## (110) Ag4 Zr1 surface (I4/m), d_slab = 13.9 Å
HSE06 hybrid DFT results
E_vac − EF: 4.37 eV

## (010) Cu1 Ir2 Si3 Sr2 surface (Amm2), d_slab = 4.2 Å
r2SCAN meta-GGA results
E_vac − EF: 3.10 eV

## (101) Al2 Sc3 Zn1 surface (P4/mmm), d_slab = 12.5 Å
DFT-LDA results
E_vac − EF: 3.79 eV

## Ni3Cu2 (R-3m), (10-11) surface, 6.4 Å film
optB88-vdW results
E_vac − EF: 4.73 eV

## (110) N1 Zr4 surface (Cmce), d_slab = 5.6 Å
r2SCAN+rVV10 results
E_vac − EF: 3.40 eV

## VPd6Cu5 (Cmmm), (010) surface, 5.8 Å film
r2SCAN+SOC results
E_vac − EF: 4.63 eV

## P1 Sc2 Te2, tellurium-site chlorine (Cl(Te)) in a sheet, 12.5% Cl doping
HSE06 hybrid DFT results
E_vac − EF: 5.76 eV

## (010) As2 Ta1 surface (C2/m), d_slab = 10.1 Å
MS0 results
E_vac − EF: 4.54 eV

## (11-20) Au1 Hf4 N2 Sn1 surface (P-6m2), d_slab = 6.5 Å
r2SCAN meta-GGA results
E_vac − EF: 3.68 eV

## (110) Al1 Ni1 Sc2 surface (P4/mmm), d_slab = 4.5 Å
HSEsol results
E_vac − EF: 3.53 eV

## Al3 Pt2 Rh1, (110) slab, ≈8 Å thick, Al → Cu substitution at the outermost Al sites
HSE06 hybrid DFT results
E_vac − EF: 4.64 eV

## (100) Nb1 Pt1 surface (Pmma), d_slab = 9.2 Å
DFT (PBEsol) results
E_vac − EF: 4.81 eV

## HfZr3Sb2P2 (P3m1), (11-20) surface, 7.6 Å film
AM05 results
E_vac − EF: 3.73 eV

## (100) C1 Ga2 Mn2 Sc2 surface (C2/m), d_slab = 13.0 Å
GAM results
remark: doubtful
E_vac − EF: 3.84 eV

## (10-11) Hf3 N4 Sc2 surface (P-3m1), d_slab = 10.8 Å
r2SCAN+D3(BJ)-ATM+SOC results
E_vac − EF: 3.40 eV

## Sb3 Sc2 Y1, (100) slab, approx. thickness: 8 Å, orientation: {110} (parent cubic basis)
HISS results
E_vac − EF: 4.12 eV

## Hf3WC4 (C2/m), (010) surface, 8.0 Å film
HISS results
E_vac − EF: 3.37 eV

## (10-10) Bi1 Mg5 surface (R32), d_slab = 8.0 Å
DFT (PBEsol) results
E_vac − EF: 3.46 eV

## (11-20) Ag1 Ba1 Zn2 surface (R3m), d_slab = 6.7 Å
HISS results
E_vac − EF: 2.40 eV

## Sc6SbSe5 (C2/m), (010) surface, 11.6 Å film
HSE06 hybrid DFT results
E_vac − EF: 2.99 eV

## (001) Hf2 O1 surface (Pnnm), d_slab = 7.9 Å
DFT (PBEsol) results
E_vac − EF: 3.37 eV

## (101) Co2 Se2 Tl1 surface (I4/mmm), d_slab = 10.9 Å
BEEF-vdW results
E_vac − EF: 4.70 eV

## Nb8Mo, (110) film, about 14 Å thick, with Ti for the outermost Nb
HSE06 hybrid DFT results
remark: doubtful
E_vac − EF: 4.00 eV

## (11-20) Ca1 Rh1 Sb2 surface (R3m), d_slab = 4.3 Å
r2SCAN meta-GGA results
E_vac − EF: 3.96 eV

## Au1 Nb2, (100) slab, ≈8 Å thick, Nb → Zr substitution at the outermost Nb sites
r2SCAN meta-GGA results
E_vac − EF: 3.56 eV

## (100) Ga2 Hf1 Ti2 surface (P4/mbm), d_slab = 3.6 Å
r2SCAN+SOC results
E_vac − EF: 4.16 eV

## Pd6SnTe2 (P-62m), (10-10) surface, 6.4 Å film
r2SCAN meta-GGA results
E_vac − EF: 4.51 eV

## (001) In2 O5 V1 surface (Cmcm), d_slab = 15.4 Å
MVS results
E_vac − EF: 4.80 eV

## As1 P1, arsenic-site germanium (Ge(As)) in a sheet, 1 out of 24
r2SCAN+D3(BJ) results
E_vac − EF: 5.34 eV

## (110) Cu1 O1 Sc3 surface (Cmcm), d_slab = 12.5 Å
HISS results
E_vac − EF: 3.19 eV

## La6RhSn2 (P-62m), (10-10) surface, 7.3 Å film
r2SCAN+D3(BJ)-ATM+SOC results
E_vac − EF: 2.57 eV

## (100) Pb2 Pd1 surface (I4/mcm), d_slab = 17.2 Å
DFT (PBEsol) results
E_vac − EF: 3.92 eV